First-principles data

reaction Si₂Cl₆* → SiCl₂SiCl₃* + Cl* on Ni-terminated δ-Ni₂Si(100) (axes b < a < c) precovered with 1.9 CH₂CHCH₂ per nm², supercell area of 1.05 nm² | harmonic transition-state theory on RPBE//rev-vdW-DF2 (remark: any barrier to entering the layer is left out; the saddle is mainly another motion than the bond's breaking; may be too fast, as any rise to the separated fragments isn't counted) | log10 of the reaction probability per collision from the gas (300 °C, if the layer doesn't block it) -17.9
free-standing ZrO₂ slab (parent phase: polar orthorhombic Pca21, orientation: (011), cation layers: 8), c is the polar axis, 3 O exchanged for 2 N, 1× per 38 Å² on each surface | r²SCAN+rVV10 (remark: not checked against measurements) | spacing between cation layers 1 and 2 (counted from the polarization's positive face) 1.630 Å | spacing between cation layers 3 and 4 (counted from the polarization's positive face) 1.707 Å
gaseous PdI, name: palladium monoiodide | binary-encounter-Bethe (BEB) theory on G0W0 levels//ωB97X-D3(BJ) (remark: not checked against measurements) | electron-impact ionization rate coefficient (Maxwellian electrons, kT = 2 eV) 8.9e-16 m³/s | electron-impact ionization rate coefficient (Maxwellian electrons, kT = 3 eV) 5.6e-15 m³/s | electron-impact ionization rate coefficient (Maxwellian electrons, kT = 5 eV) 2.8e-14 m³/s | electron-impact ionization rate coefficient (Maxwellian electrons, kT = 10 eV) 1.1e-13 m³/s
Ni(CH2CHCH2)Cp adsorbed on Si-terminated NiSi2(111) precovered with 7.8 Cl per nm², supercell area of 1.15 nm² | RPBE//rev-vdW-DF2 (remark: the same calculation in rev-vdW-DF2 missed its lab check on clean surfaces) | formation energy (against Ni(CH2CHCH2)Cp(g)) -0.02 eV
bare wurtzite ZnO(10-10), F atom (in F5W; bonded to W; F-W 1.83 Å; one of 3 alike) of the adsorbed product of the step WF6 → WF5* + F*, coverage 0.75 per nm² | r²SCAN on r²SCAN+rVV10 geometries (remark: the product may have lower forms; less sure, as electrons probably drifted into a level that the hole pulls down) | Bader charge of F (with the core hole, counting its charge) 0.06 e | adsorbate's gain of Bader electrons with the core hole (which overstates the charge transfer) 0.35
Si(100)-(2×1), with one Br on each dimer atom, etch step (*Si)2SiBr2 + HF(g) → (*Si)SiBr2F + *SiH (HF breaking the Si-Si back bond; once the site has reacted with 1 Br2), 1.18 nm² cell | r²SCAN+rVV10 (remark: not checked against measurements; includes the strain of a crowded layer; one ligand starts as a bridge to another atom) | adsorption energy before reaction (negative if bound) -0.21 eV | reaction energy (from the separated reactants to the product) -0.75 eV | reaction energy (from the separated reactants to the product, at the best site found) -1.69 eV
gas-phase protolysis MoH2Cp2 + (CH3)2NNH2 → MoH(CH3N(CH3)NH)Cp2 + H2 | transition-state theory with Eckart tunneling on ωB97M-V//ωB97X-D3(BJ) (remark: this method missed its lab check on rates) | log10 of the rate constant in cm³ molecule⁻¹ s⁻¹ (100 °C, high-pressure limit) -52.0 | log10 of the rate constant in cm³ molecule⁻¹ s⁻¹ (200 °C, high-pressure limit) -44.3 | log10 of the rate constant in cm³ molecule⁻¹ s⁻¹ (300 °C, high-pressure limit) -39.2 | log10 of the rate constant in cm³ molecule⁻¹ s⁻¹ (400 °C, high-pressure limit) -35.6
wurtzite GaN, lithium replacing gallium (Li_{Ga}), charge -2, C3v symmetry, local vibrational mode: the 2nd highest of 7, mostly of atoms other than the defect's Li | DFT-r2SCAN (remark: may lie within the host's longitudinal optical band) | harmonic wavenumber 750 cm-1
rhombohedral Bi2Se3 in R-3m, C on Se's site, on the 6c site with 3 Bi neighbours at a mean 2.85 Å | DFT-HSE06 (remark: spin-orbit coupling matters here, and is left out; may be too deep; a charge may not be stable; this method missed its lab check) | transition level above valence band (-1/-2) 0.61 eV | transition level below conduction band (-1/-2) 0.23 eV
the transition state for diffusion of H into the Si-terminated Mo3Si(110) surface, the most weakly bound atom of an adsorbed layer of 10.3 H atoms/nm² (7 per cell), with the others left on the surface, between its most stable site on the surface and that up to 2.15 Å deep | rev-vdW-DF2 | vibrational frequency of H in the fixed host (lower of two modes across the path) 871 cm⁻¹ | vibrational frequency of H in the fixed host (higher of two modes across the path) 1839 cm⁻¹
monoclinic HfO2 in P21/c, C on O's site next to Sn on Hf's site, charge +1, spin 1/2, on the O site with 3 Hf at a mean 2.08 Å, about C1 symmetry, nucleus: O with 1 C at 1.41 Å and 2 Hf at 2.13 to 2.22 Å, 1.41 Å from the atom with the most spin | r²SCAN on HSE06 geometries (remark: this charge is never the stable one; in a test radical the isotropic part was over 25% off the all-electron value) | isotropic ¹⁷O hyperfine coupling a -17.7 MHz | axial ¹⁷O hyperfine coupling b (A∥ = a + 2b) -12.1 MHz
pristine (100) facet of TiN, one impact of a neutral 25 eV Cl atom, at normal incidence, trajectory 1.08 Å from the outermost N and 1.12 Å from Ti lying 0.2 Å below the top, 0 K substrate, depths referenced to the uppermost host atom, positive downward, negative above it | r²SCAN molecular dynamics (remark: the total energy wasn't well conserved; one trajectory, not a mean) | gain in potential energy (at 224.3 fs) 11.97 eV | gain in potential energy (at 350.3 fs) 6.88 eV
clean (111) surface of aluminum, band of the rock of CH2 bonded to C and Ru (mixed with the rock of CH3 bonded to C; C-C stretch of CH3 bonded to C; the higher in wavenumber of 2 such; one mode per cell) at the reacting site after the step Ru(dmbd)(CO)3 → Ru(dmbd)(CO)2* + CO* (dmbd = 2,3-dimethylbutadiene), 1.1 nm² surface cell | r²SCAN+rVV10 (remark: not checked against measurements; the product may have lower forms) | infrared intensity (per cell, field normal to the surface) 0.6 km/mol
amorphous Ga-Zn-O with Ga:Zn = 2:1, O atom (bonded to 2 Ga and 1 Zn; 3.12 Å from the defect) at an O vacancy with one H 2.8 Å away (charge -1; as H on metal; the missing O was bonded to 2 Ga and 1 Zn; the metals nearest to the vacant site are Ga at 1.5 Å, Ga at 1.5 Å, Zn at 2.6 Å, Ga at 3.5 Å and Zn at 3.5 Å) | LAK on r²SCAN geometries (remark: such values missed their lab check; a learned potential made the glass; metals trap two of the electrons) | quadrupole coupling C_Q of ¹⁷O 6.34 MHz
Zr–O bond cleavage in Zr(OH)₃-OZr(OH)₃ (a cluster model of ZrO₂) by OH⁻ in aqueous solution, extra explicit H2O: 6, etchant: 1 mol/L, reaction type: hydrolysis | PBE0-D3(BJ)/SMD//B3LYP-D4 (remark: this method missed its lab check; the metal has fewer neighbors than in many solids, so may react far more easily than its film; the metal may hold too few waters; ωB97M-V's barriers on metals are below measured ones; forms with a further bridge, which can be much lower, were left out) | Gibbs energy barrier at 25 °C (largest rise from the reactants or any minimum reached first) 37.3 kJ/mol | log10 of the Eyring rate per bond in s⁻¹ (25 °C, 1 mol/L of etchant) 6.3
rearranged bare C54-TiSi₂(001) carrying 3.8 adsorbed O per nm², 1.57 nm² supercell | r²SCAN+rVV10 (remark: a rebuilt layer, which a real surface needn't reach; from a provisional projection) | mean O-Ti ICOHP (added O bonded to 1 Si and 2 Ti) -3.09 eV | mean O-Ti bond order ICOBI (added O bonded to 1 Si and 2 Ti) 0.45 | mean O-Si ICOHP (added O bonded to 1 Si and 2 Ti) -7.79 eV | mean O-Si bond order ICOBI (added O bonded to 1 Si and 2 Ti) 0.70